Calculated properties

Calculations on substitutional arsenic on the selenium site (As_Se) (next to 3 Cu and 1 Hf) in Cu2HfSe2Te [P-1] (1/8 substitution) with GGA-PBEsol yield a calculated electronic gap between occupied and empty levels of 0.000 eV.